Computed values

Compound & Symmetry & Theory & Remark & Formation energy [eV/atom] \\
\hline
V2Zr3CN4 & R-3m & GGA-PBE & doubtful: it includes the strain energy of another functional's geometry & -1.27 \\